## amorphous InGaZnO4 (a-InGaZnO4), O atom (bonded to 1 In, 1 Ga and 2 Zn; to 1 In, 1 Ga and 1 Zn without the defect; 2.60 Å from the defect) at interstitial H (charge -1; as a hydroxyl; nearest metals Ga at 2.4 Å, In at 2.5 Å, In at 2.7 Å, In at 2.9 Å and In at 3.1 Å)
LAK on r2SCAN geometries results
remark: such values missed their lab check; a learned potential made the glass; metals trap two of the electrons, and in HSE06 such forms are almost never as stable as charge +1; includes a lasting rearrangement of the glass
¹⁷O QCC (C_Q): 3.79 MHz